Calculated properties

Task: estimate the rev-vdW-DF2//r2SCAN+rVV10 result for the reaction O-H* + GaCl3 → O-GaCl2* + HCl at a full inhibitor layer of (dimethylamino)trimethylsilane (bound by SiMe3(NMe2) + H* → SiC3H9* + C2H7N; 2.7 per nm²) on amorphous Al2O3 with 7.2 OH per nm² (1.11 nm² cell) (remark: not checked against measurements; one patch of a glass that a learned potential made; the slab has a lower form).
Answer: ΔE‡ relative to the separated reactants 0.14 eV, E_TS − E_IS, with the adsorbed state as initial state (IS) 1.19 eV, inhibitor-induced shift in transition-state energy (inhibited minus uninhibited surface, each at its best site) 0.80 eV, reaction energy with the products still adsorbed, referenced to the separated reactants -0.31 eV and E(separated products) − E(separated reactants) 0.00 eV

Q: What does RPBE on rev-vdW-DF2 geometries give for one Pb atom on defect-free freestanding single-layer 1H-TaS2 (remark: the same calculation in r2SCAN+rVV10 missed its lab check)?
A: The E_b at the lowest-energy site, relative to the free atom (positive = bound) is 3.00 eV and the penetration transition-state energy vs. free atom is 3.48 eV.

Q: What does HSE06 on r2SCAN+rVV10 geometries give for Sr-doped polar orthorhombic HfO2 (Pca2₁) with Sr on 3.12% of cation sites and charge-compensating vacancies on 1.56% of O sites ((111) film biaxially strained by +1%, one Hf31SrO63 SQS, P reversal in 32 f.u., lowest path found, path unconstrained) (remark: not checked against measurements)?
A: The polarization switching barrier is 50.5 meV per formula unit.

Q: What does transition-state theory on rev-vdW-DF2//r2SCAN+rVV10 give for MoCl5 adsorbed on a full inhibitor layer of butyltrihydroxysilane (bound by Si(nBu)(OH)3 → SiC4H11O3* + ½ H2; 5.6 per nm²), less one molecule per cell, on clean TiN(100) surface (supercell area 1.78 nm², p_gas = 10 Pa) (remark: not checked against measurements; the adsorbed precursor is ionized, so this holds only at about one per cell; with estimated vibrations)?
A: The log10(equilibrium coverage) of the molecularly adsorbed species at 400 °C, as a fraction of sites and with reactions neglected is -4.8.

Q: What does PBEsol on r2SCAN+rVV10 geometries give for perovskite SrTiO3 with 4 La for Sr and 4 Sc for Ti in 8 formula units (one quasi-random cell, stress-free, space group P1, pseudocubic axes a ≤ b ≤ c) (remark: not checked against measurements)?
A: The site-averaged aa component of the O Born effective charge tensor is -2.83 e, the mean Born effective charge Z*_bb of O is -2.84 e and the mean Born effective charge Z*_cc of O is -2.91 e.

Task: estimate the ωB97X-D3(BJ) result for gaseous WO3⁻ (doublet, anion of: tungsten trioxide).
Answer: harmonic normal-mode frequency no. 1 of 6 counted from the lowest 146 cm-1, harmonic normal-mode frequency no. 2 of 6 counted from the lowest 305 cm-1, harmonic normal-mode frequency no. 3 of 6 counted from the lowest 307 cm-1, harmonic normal-mode frequency no. 4 of 6 counted from the lowest 919 cm-1, harmonic normal-mode frequency no. 5 of 6 counted from the lowest 919 cm-1 and harmonic normal-mode frequency no. 6 of 6 counted from the lowest 992 cm-1

Task: estimate the transition-state theory on optB88-vdW//r2SCAN+rVV10 result for the reaction [C2H3O2]* + Hf(OtBu)4 → OtBu* + [C2H3O2]Hf(OtBu)3 (Hf(OtBu)4 = tetrakis(tert-butoxo)hafnium) at a full inhibitor layer of acetic acid (bound by AcOH + OH* → C2H3O2* + H2O; 3.4 per nm²) on amorphous SiO2 with 4.1 OH/nm² (supercell area 1.45 nm², p_gas = 10 Pa) (remark: not checked against measurements; an unconfirmed saddle; one patch of a glass that a learned potential made; the slab has a lower form; with estimated vibrations).
Answer: base-10 logarithm of the unimolecular rate constant from the adsorbed state in s⁻¹ at 250 °C 2.1

Q: What does harmonic transition-state theory on RPBE//rev-vdW-DF2 give for IrF6* dissociation to IrF5* + F* on CH3/Ir(111) with 5.8 CH3 species/nm² (cell cross-section 1.03 nm^2) (remark: the saddle has no imaginary mode on a rigid slab; may be too fast, as any rise to the separated fragments isn't counted)?
A: The decadic logarithm of the forward rate coefficient in s⁻¹ at 200 °C is 3.9, the decadic logarithm of the forward rate coefficient in s⁻¹ at 300 °C is 5.4, the decadic logarithm of the forward rate coefficient in s⁻¹ at 400 °C is 6.4 and the decadic logarithm of the reactive sticking coefficient at 300 °C in the absence of blocking by the layer is -5.6.

Task: estimate the r2SCAN + defect scattering theory result for interstitial Y (Y_i) in hexagonal Al3Y in P63/mmc (remark: not checked against measurements; a host atom left its site as it relaxed).
Answer: isotropic average of the dilute-limit defect resistivity per at.% 45.6 μΩ cm per at.%, dilute-limit defect resistivity per at.% for current along a 54.3 μΩ cm per at.% and c-axis residual resistivity per atomic percent in the dilute limit 28.0 μΩ cm per at.%

Q: What does RPBE//rev-vdW-DF2 give for the surface reaction Al(N(CH3)2)Br(ads) → Al(N(CH3)2)(ads) + Br(ads) on Al3Sc(111) with Al/Sc termination (remark: this method puts whole depositions too far uphill)?
A: The ΔE_rxn (species adsorbed separately) is -0.03 eV.

Task: estimate the PBE0-D3(BJ)//ωB97X-D3(BJ) result for gaseous SbF2Br (name: bromodifluoroantimony) (remark: not checked against measurements).
Answer: ionization energy without geometry relaxation 10.91 eV, adiabatic ionization potential 10.63 eV, VEA 0.36 eV, EA_adiab 1.57 eV and vertical photodetachment energy of the anion 3.30 eV

Task: estimate the r2SCAN+rVV10 result for the reaction MoCl5 → MoCl4* + Cl* at a full inhibitor layer of butanoic acid (bound by nPrCOOH → C4H7O* + O* + ½ H2; 3.9 per nm²) on bare Mo(110) slab (simulation cell cross-section 1.54 nm²) (remark: not checked against measurements; the inhibitors move aside, over an unknown barrier; the top may be a constrained point on the way into the layer).
Answer: ΔE‡ relative to the separated reactants -1.31 eV

Q: What does ωB97X-D3(BJ) give for the gas-phase abstraction reaction of H atoms with Al(CH3)2Cl to give Al(CH3)2 and HCl?
A: The activation entropy ΔS‡ at 298 K and 1 bar for the doublet pathway from isolated reactants is -90.3 J/(mol K) and the zero-point energy of the doublet transition state relative to the separated reactants is 12.3 kJ mol⁻¹.

Q: What does rev-vdW-DF2//r2SCAN+rVV10 give for the reaction Hf(NMe2)4 → C8H23HfN4* + H* (by C-H scission; Hf(NMe2)4 = tetrakis(dimethylamido)hafnium) at a full inhibitor layer of CF3COOH (bound by CF3COOH → C2OF3* + O* + ½ H2; 3.4 per nm²) on bare W(110) (1.48 nm² cell) (remark: not checked against measurements; from a constrained structure, not a true saddle)?
A: The ΔE‡ relative to the separated reactants is -1.33 eV and the inhibitor-induced shift in transition-state energy (inhibited minus uninhibited surface, each at its best site) is 1.71 eV.

Task: estimate the HSE06 on r2SCAN geometries result for a Ga atom (bonded to 4 O; 3.34 Å from the defect) at interstitial H (charge +1; as a hydroxyl; nearest metals Ga at 2.4 Å, Zn at 2.5 Å, Zn at 2.7 Å, Zn at 2.7 Å and Zn at 3.2 Å) in amorphous InGaZnO4 of low density (4.75 g/cm³) (remark: such values missed their lab check; a learned potential made the glass).
Answer: ⁷¹Ga quadrupolar coupling constant C_Q 14.8 MHz

Task: estimate the LAK + defect scattering theory result for off-center N_Ru in hexagonal Ru (ruthenium metal) in P63/mmc.
Answer: isotropic average of the dilute-limit defect resistivity per at.% 9.05 μΩ cm per at.%

Task: estimate the DFT-r2SCAN result for a Ga atom (bonded to 5 O; 3.57 Å from the defect) at an O vacancy (charge +2; the missing O was bonded to 2 In and 1 Ga; nearest metals In at 2.3 Å, In at 2.3 Å, Ga at 2.4 Å, Zn at 2.6 Å and Zn at 3.4 Å) in a-InGaZnO (In:Ga:Zn = 4:2:3) (remark: not checked against measurements; a learned potential made the glass; without the cell's charged background, about 0.2 eV higher per unit of positive charge; with the core hole its sign may differ).
Answer: initial-state contribution to the Ga 1s binding energy shift from the average over Ga atoms in the defect-free film 0.14 eV and initial-state Ga 1s core-level binding energy shift relative to the same atom in the defect-free structure -0.17 eV

Q: What does ωB97X-D3(BJ) give for gaseous CH2FCH2⁺ (singlet, rearranged, cation of: 2-fluoroethyl radical)?
A: The q_Hirshfeld(F) is 0.12 e.

Q: What does DFT-r2SCAN give for Hf on Ge's site in rutile GeO2 in P42/mnm?
A: The nearest-neighbor Hf-O distance (charge state 0) is 2.02 Å and the magnitude of the Hf displacement from its lattice site for defect charge 0 is 0.01 Å.

Q: What does ωB97M-V//ωB97X-D3(BJ) give for the gas-phase reaction HN(CH3)2 + Si(OCH3)(OSiH3)3 → CH3OH + Si(OSiH3)3(N(CH3)2) (second reactant: a molecular model of a methoxy group; surface modeled: silica)?
A: The Eckart κ(T) for the highest transition state at T = 100 °C is 1, the Eckart κ(T) for the highest transition state at T = 200 °C is 1, the Eckart κ(T) for the highest transition state at T = 300 °C is 1 and the Eckart κ(T) for the highest transition state at T = 400 °C is 1.

Task: estimate the r2SCAN+rVV10 result for acetone adsorbed on fluorinated monoclinic HfO2(-111), with 18.3 F per nm² (0.76 intact molecules per nm²) (remark: not checked against measurements; the surface is metastable, as it has a lower form; a bond of the surface opens).
Answer: adsorption energy E_ads (negative = exothermic) -1.48 eV

Task: estimate the rev-vdW-DF2 result for Ta in place of one Pt atom 1.0 Å below the Si-terminated PtSi(011) surface (axes b < a < c) (remark: this method missed its lab check on pure metals).
Answer: substitution energy of Ta for Pt relative to bulk Ta and bulk Pt 1.59 eV and energy of the impurity at this site relative to the same kind of site 4.0 Å deep (negative means more stable here) 0.48 eV

Q: What does DFT-PBEsol give for zinc blende GaN with Ca on 8.33% of the cation sites and Si on 8.33% of the cation sites (stress-free, one quasi-random Ga40Ca4Si4N48 cell) (remark: not checked against measurements)?
A: The a-axis length is 4.527 Å.

Task: estimate the r2SCAN+rVV10//rev-vdW-DF2 result for the reaction Al(EtCp)(CH3)2* → Al(CH3)2* + (EtCp)* on Al/Co-terminated CoAl(110) (remark: this method puts whole depositions too far uphill; the slab's lower magnetic state isn't used).
Answer: ΔE_rxn (species adsorbed separately) 0.27 eV